hydroxylated (101) surface of α-cristobalite SiO2, 4.9 OH nm⁻², all single silanols, reaction O-SiH3* + O3 → O-SiH2(OOOH)* (oxidant's insertion; following O-H* + SiH3(NiPr2) → O-SiH3* + HNiPr2; the grafted Si is bonded to one O of the surface), 1.63 nm² cell by transition-state theory on rev-vdW-DF2//r²SCAN+rVV10 (remark: not checked against measurements; one determinant describes ozone poorly) → log10[k(300 °C)/s⁻¹], starting from the adsorbed state 9.9, log10[k(400 °C)/s⁻¹], starting from the adsorbed state 10.2